Simulation summary

r2SCAN+rVV10 run on freestanding (111)-oriented monoclinic HfO2 (P21/c) thin film with a thickness of 6 cation layers, bare, doped with 2 N for O and 1 O vacancy per 49 Å² cell, dopants in the middle layers (remark: not checked against measurements) finished: mean change in the bond vectors far from the dopants = 0.04 Å